First-principles data

Compound	Space group	System	Method	Remark	Result
gaseous TaO(NH2)	-	name: amidooxotantalum	binary-encounter-Bethe (BEB) theory on Hartree-Fock orbitals with an ωB97M-V threshold	not checked against measurements; Hartree-Fock's electronic state may differ from DFT's; spin-contaminated	maximum of the total ionization cross section σ_ion(E) for electron collisions 8.98 Å²; electron energy at the ionization cross section maximum 72 eV
gas-phase dipolar dissociation e⁻ + MoCl5(AsH3) → MoCl5⁻ + AsH3⁺ + e⁻	-	-	PBE0-D3(BJ)//ωB97X-D3(BJ)	not checked against measurements	minimum energy thermochemically required for the reaction at 0 K 6.09 eV
amorphous oxide with a metal composition of In:Ga:Zn = 1:4:1	-	Zn atom (with a share of the trapped electrons; neighbours O at 1.99, 2.05, 2.15 and 2.20 Å; nearest metal Ga at 2.40 Å; 3.17 Å from the defect) at an O vacancy holding one H (charge -1; as H on metal; the missing O was bonded to 3 Ga; nearest metals Ga at 1.8 Å, Ga at 2.2 Å, Ga at 2.4 Å, Ga at 2.8 Å and Zn at 3.2 Å)	r2SCAN ΔSCF	not checked against measurements; a learned potential made the glass; it may ionize in a larger cell; metals trap two of the electrons, and in HSE06 such forms are almost never as stable as charge +1; without the cell's charged background, about 0.2 eV higher per unit of positive charge	Zn 2p chemical shift in binding energy, referenced to the average of all Zn sites in the defect-free film -0.51 eV
bixbyite indium(III) oxide	Ia-3	C-for-O substitution next to a N-for-O substitution, charge +3, C1 symmetry, local vibrational mode: the highest of 7, shared by the defect's C and N	RPBE at r2SCAN's lattice	its lab check passed, but had no case like this	wave number within the harmonic approximation 1491 1/cm
interstitial H near the interface of h-BN on monolayer MoS2	-	0.5 Å into the h-BN from interface 1, bonded to 1 N at charge +1, bonded to 1 S at charge -1, Fermi level at the VBM of monolayer MoS2, against H2 molecules	HSE06+D3(BJ)	one site in one model; not converged with the cell's size; not checked against measurements	E_form(q = +1) -0.73 eV; E_form(q = -1) 3.41 eV
surface-bound MoO2 on silicon-terminated tetragonal MoSi2(112)	-	-	rev-vdW-DF2	this method missed its lab check on binding energies	adsorption free energy in the harmonic approximation at 200 °C and 10 Pa -4.61 eV; adsorption free energy in the harmonic approximation at 300 °C and 10 Pa -4.32 eV; adsorption free energy in the harmonic approximation at 400 °C and 10 Pa -4.03 eV
gaseous RhOBr	-	name: bromooxorhodium	ωB97M-V without VV10//ωB97X-D3(BJ)	not checked against measurements	orientationally averaged static electronic polarizability 9.18 Å^3
an O vacancy with added N near the interface of orthorhombic Hf0.5Zr0.5O2(100) on amorphous SiO2	-	0.7 Å into the orthorhombic Hf0.5Zr0.5O2 from interface 1	HSE06 hybrid DFT	one site in one model; not checked against measurements	nitrogen binding energy (positive when bound, relative to the free atom) for a charge-conserving reaction at q = 0 5.96 eV; binding energy (positive if bound) relative to a free N atom (Fermi level at the CBM of orthorhombic Hf0.5Zr0.5O2) 8.70 eV